Computed values

Be$_{2}$Mn [Fd$\bar{3}$m, #227] by r2SCAN => formation enthalpy -0.2 eV per atom
Cs3Ag3C16Cl6 [Pc], no spin by r2SCAN+rVV10 => formation enthalpy -0.6 eV per atom
BiCrO$_{3}$ [R$\bar{3}$, #148] by r2SCAN+U => formation enthalpy -1.8 eV per atom
MnNiSe$_{2}$ [C2, #5] by r2SCAN => CBM spin splitting 1.23 eV
Sr2Lu2S5 [C2/m] by r2SCAN+rVV10 => theoretical minimum vertical gap between the valence and conduction bands 1.25 eV
CuLuS$_{3}$Sr [Cmcm, #63] by r2SCAN => magnetic moment per atom 0.0 Bohr magnetons per atom
AuF$_{2}$Na [R$\bar{3}$m, #166] by DD-r2SCANH with spin-orbit coupling => DD-r2SCANH minimum direct gap minus fundamental gap 1.14 eV
NaLi(BF4)2 [Amm2] by r2SCAN0 => V/N 11 A^3/atom
UPtAs [C2/m] by r2SCAN => V/N 21 A^3/atom
LiNi$_{4}$O$_{5}$ [I4/m, #87] by r2SCAN => formation enthalpy -1.3 eV per atom
Ag$_{3}$Cu$_{2}$Fe$_{2}$Y$_{12}$ [Immm, #71] by r2SCAN (remark: the magnetic order is undecided) => magnetic moment per atom 0.0 Bohr magnetons per atom
KTe$_{2}$Tl [I$\bar{4}$, #82] by HSE06 => theoretical minimum vertical gap between the valence and conduction bands 0.60 eV